Task: estimate the rev-vdW-DF2 result for the band of the antisymmetric Si-N stretch of NH2 bonded to two Si (one mode per cell) at the reacting site before the step N-MoF5* + N2H4 → N-MoF4(NHNH2)* + HF (earlier: MoF6 binds at N-H and loses F as HF; one surface proton had also moved) on β-Si3N4(0001) with 6.0 NH2 and 6.0 NH per nm² (1.5 nm² cell).
Answer: average length of the bonds undergoing the stretching vibration 1.832 Å